First-principles data

| compound | space group | system | functional | remark | energy of formation [eV] |
|---|---|---|---|---|---|
| HfSnS3Te | Cm | neutral sulfur on the tellurium site (STe) (next to 3 Hf), 24-atom cell, from the pure elements | PET-OMat-S (machine-learned potential) | doubtful: it includes the strain energy of another functional's geometry | -1.1 |
| Ag2CuAlSe4 | I-4 | neutral Se-on-Ag antisite (site 1 of 2), 32-atom cell, from the pure elements | LDA | doubtful: it includes the strain energy of another functional's geometry | 0.6 |
| La2Ni2SbP | P-6m2 | neutral Sb-on-P antisite, 24-atom cell, from the pure elements | PET-OMat-S (machine-learned potential) | - | 0.8 |
| WMo9Ge4Si2 | P1 | neutral tungsten on the molybdenum site (WMo) (site 2 of 8), 32-atom cell, from the pure elements | PET-MAD-S 1.6 (machine-learned potential) | - | 0.5 |
| intermetallic La4Ir3Cu | Pmm2 | neutral copper on the iridium site (CuIr) (site 2 of 3), 32-atom cell, from the pure elements | r2SCAN+SOC | doubtful: it includes the strain energy of another functional's geometry | 0.7 |
| Cd2Zn4S3Se3 | P3m1 | neutral S interstitial, 48-atom cell, from the pure elements | GGA-PBEsol | - | 1.5 |
| intermetallic Sr3PtIn3Sn2 | P31m | neutral tin vacancy (VSn), 27-atom cell, from the pure elements | WC | doubtful: it includes the strain energy of another functional's geometry | 1.3 |
| PbCdSTe | Pmm2 | neutral cadmium vacancy (VCd), 32-atom cell, from the pure elements | r2SCAN+rVV10+SOC | doubtful: it includes the strain energy of another functional's geometry | 1.0 |
| YbBi2O4I | P4/mmm | neutral bismuth on the iodine site (BiI), 32-atom cell, from the pure elements | HSE | doubtful: it includes the strain energy of another functional's geometry | 2.5 |
| HfTi2SiO8 | Cmm2 | neutral titanium on the hafnium site (TiHf), 48-atom cell, from the pure elements | r²SCAN | - | 1.0 |
| Y4AsTe3 | Cmmm | neutral tellurium vacancy (VTe) (site 2 of 2), 32-atom cell, from the pure elements | r²SCAN | - | 3.8 |
| intermetallic TiWCo3Al3 | P-4m2 | neutral tungsten on the cobalt site (WCo) (next to 4 Al, 4 Co and 4 W), 32-atom cell, from the pure elements | r²SCAN | - | 0.3 |